Within MS-PBEl, a slab model of the (101) surface of Sc3PdGa2 (parent-cubic {310} orientation, with a thickness of about 9 Å) is found to have a density of states within about 0.2 eV of the Fermi level of 0.690 states/eV per atom. Within rev-vdW-DF2, Hf3CSb (Cmcm) is found to have a density of states within about 0.2 eV of the Fermi level of 0.415 states/eV per atom. Within DFT-r2SCAN, a (101) slab of Zr5AlPb2 (I4/mcm) (t_film = 4.9 Å) is found to have a density of states within about 0.2 eV of the Fermi level of 1.056 states/eV per atom. Within DFT-r2SCAN, the (110) surface of RuWO5 (Pmma) (6.7 Å film) is found to have a density of states within about 0.2 eV of the Fermi level of 0.283 states/eV per atom. Within TASK, the (100) surface of Zr2ZnAl (I4/mmm) (6.4 Å film) is found to have a density of states within about 0.2 eV of the Fermi level of 0.814 states/eV per atom. Within DFT (LDA), a (110) slab of Rb2IrO2F4 (C2/m) (t_film = 10.3 Å) is found to have a density of states within about 0.2 eV of the Fermi level of 0.574 states/eV per atom, a spin polarisation near the Fermi level of 97.19 % and a largest spin moment on one atom of 0.395 μB. Within DFT-r2SCAN, a (10-10) slab of MgSc2N (P63/mmc) (t_film = 5.5 Å) (remark: doubtful) is found to have a density of states within about 0.2 eV of the Fermi level of 0.920 states/eV per atom. The (10-10) surface of V5Cr (P63/mmc) (4.3 Å film) was studied in HSE12s, where its density of states within about 0.2 eV of the Fermi level equals 1.026 states/eV per atom. A (100) slab of In5Sn2Bi4 (P2/m) (t_film = 8.3 Å) was studied in WC, where its density of states within about 0.2 eV of the Fermi level equals 0.491 states/eV per atom. A (100) slab of Au4Si (C2221) (t_film = 11.7 Å) was studied in r²SCAN+SOC, where its density of states within about 0.2 eV of the Fermi level equals 0.210 states/eV per atom. A (001) slab of VAu8 (I4/mmm) (t_film = 6.0 Å) was studied in HSE12s (remark: not the ground state), where its density of states within about 0.2 eV of the Fermi level equals 0.337 states/eV per atom, its spin polarisation near the Fermi level equals 4.29 % and its largest spin moment on one atom equals 2.713 μB. A (101) slab of rutile-type IrO2 (t_film = 7.7 Å) was studied in DFT (LDA), where its density of states within about 0.2 eV of the Fermi level equals 0.607 states/eV per atom. Rh2Co3 (R-3m) was studied in DFT-r2SCAN, where its density of states within about 0.2 eV of the Fermi level equals 1.002 states/eV per atom, its spin polarisation near the Fermi level equals -64.70 % and its largest spin moment on one atom equals 2.150 μB. A (101) slab of Pd5Ni (P4/mmm) (t_film = 7.9 Å) was studied in HISS, where its density of states within about 0.2 eV of the Fermi level equals 0.272 states/eV per atom, its spin polarisation near the Fermi level equals -31.89 % and its largest spin moment on one atom equals 1.545 μB. Within DFT-PBEsol, a (11-20) slab of HfPd2P2 (P-3m1) (t_film = 3.9 Å) is found to have a density of states within about 0.2 eV of the Fermi level of 0.564 states/eV per atom. A (110) slab of B2 NpTe (t_film = 10.4 Å) was studied in DFT-PBEsol, where its density of states within about 0.2 eV of the Fermi level equals 3.416 states/eV per atom, its spin polarisation near the Fermi level equals 91.61 % and its largest spin moment on one atom equals 4.169 μB. A (110) slab of La3Au2Si4 (C2/m) (t_film = 7.9 Å) was studied in DFT-PBEsol, where its density of states within about 0.2 eV of the Fermi level equals 0.430 states/eV per atom. Within HISS, Au3CuIn (Pmmn) is found to have a density of states within about 0.2 eV of the Fermi level of 0.266 states/eV per atom. Within DFT-r2SCAN, a slab model of the (001) surface of Pt3AgCu8 (parent-cubic {111} orientation, with a thickness of about 13 Å) (remark: doubtful) is found to have a density of states within about 0.2 eV of the Fermi level of 0.344 states/eV per atom. Within DFT-PBEsol, CuPtF6 (R-3) is found to have a density of states within about 0.2 eV of the Fermi level of 0.683 states/eV per atom, a spin polarisation near the Fermi level of -99.87 %, a shear modulus (Hill average) of 15.00 GPa, a Young's modulus (Hill average) of 39.71 GPa, an elastic constant C11 of 49.94 GPa and an elastic constant C12 of 18.21 GPa. W6Mo (I4/mmm) was studied in OFR2, where its density of states within about 0.2 eV of the Fermi level equals 0.481 states/eV per atom. Within rev-vdW-DF2, a 2D sheet of ZrNbSe4 (P2/m) (1-layer) is found to have a density of states within about 0.2 eV of the Fermi level of 0.452 states/eV per atom. The (111) surface of CoPt3 (Pm-3m) (8.8 Å film) was studied in optB88-vdW, where its density of states within about 0.2 eV of the Fermi level equals 1.606 states/eV per atom, its spin polarisation near the Fermi level equals -51.00 % and its largest spin moment on one atom equals 2.000 μB. Sc5GaTe4 (I4/m) was studied in DFT (LDA), where its density of states within about 0.2 eV of the Fermi level equals 0.530 states/eV per atom.